| Crystal | Space group | Theory | Formation enthalpy [eV/atom] |
|---|---|---|---|
| tetragonal Pr1 Ru2 Si2 | I4/mmm | DFT-r2SCAN | -0.93 |
| ZnSnN2 | P-4m2 | DFT-r2SCAN | -0.07 |
| tetragonal ScMg$_4$Ag$_3$In$_2$ | P4/mmm | DFT-r2SCAN | -0.26 |
| MnSiP5 | Cm | DFT-PBEsol | -0.37 |
| rhombohedral MgNb$_2$O$_4$ | R3m | r2SCAN+rVV10 | -2.53 |
| monoclinic Na$_6$Cu$_3$Ti$_2$GeO$_{12}$ | C2/m | r2SCANh | -1.98 |
| tetragonal Ag1 Be3 Cu5 Os1 | P4mm | DFT (LDA) | -0.03 |
| tetragonal Ca$_7$ZrTi$_8$N$_{16}$ | P4mm | DFT-r2SCAN | -1.60 |
| tetragonal TlAuSe$_2$ | I-42d | r2SCAN+rVV10 | -0.08 |
| rhombohedral Mg$_3$Ni$_2$Mn$_3$O$_8$ | R-3m | r2SCAN+U | -2.17 |
| monoclinic TiNbMoSb$_2$Te$_5$ | Cm | r2SCAN+rVV10 | -0.42 |
| orthorhombic NdB$_2$C | Pbam | DFT-r2SCAN | -0.49 |